When CdZnTe2 [R3m] is calculated with HSE06, the theoretical band-gap energy is 1.63 eV.
When NaZn₂GaO₄ [I4̄2m] (under biaxial strain of +1% in the (110) plane) is calculated with PBEsol+U, the theoretical band-gap energy is 2.19 eV.
We ran HSE06 on Nb5Ga [P2/m] (-0.75% uniaxial strain along [100]) and found that its theoretical band-gap energy is 0.00 eV.
We ran HSE06+D3(BJ) on PrHI2 [P63/mmc] (remark: doubtful: the run may have ended in a false, metastable or unconverged electronic or spin state) and found that its theoretical band-gap energy is 0.00 eV.
When YSc₅WO₁₂ [P1] (under biaxial strain of -2% in the (001) plane) is calculated with PBEsol, the theoretical band-gap energy is 3.25 eV.
When B7P2Bi3Sb2 [R3m] is calculated with SCAN, the theoretical band-gap energy is 0.24 eV.
When ordered IrSbTe₀.₂₅Se₀.₇₅ [R3] is calculated with vdW-DF3-opt1, the theoretical band-gap energy is 0.94 eV.
We ran HSE06 on Ti₃Mo₅ [Cmmm] and found that its theoretical band-gap energy is 0.00 eV.
We ran HSEsol+SOC on ordered KLiSe₀.₂₅S₀.₂₅Te₀.₅ [I4mm] and found that its theoretical band-gap energy is 3.06 eV.
When Ta2MoPd [P4/mmm] is calculated with r2SCAN, the theoretical band-gap energy is 0.00 eV.
We ran optB86b-vdW on gallium(I) oxide [P6₃mc] and found that its theoretical band-gap energy is 0.00 eV.
We ran HSE12s+SOC on BaAgZnAl2 [Imm2] and found that its theoretical band-gap energy is 0.00 eV.
When LaTlOSe₂ [Aem2] (same cell size and shape as LaInOSe₂) is calculated with optB86b-vdW, the theoretical band-gap energy is 0.34 eV.
When SnHf3CGe3 [P3m1] is calculated with MS-B86bl, the theoretical band-gap energy is 0.00 eV.
We ran HSE06 on NaMg₂AlS₄ [I4̄2m] (+2.4% (100) biaxial strain, out-of-plane dimension fixed) and found that its theoretical band-gap energy is 4.19 eV.
We ran RS-DDH on GaNbO4 [C2/m] and found that its theoretical band-gap energy is 5.79 eV.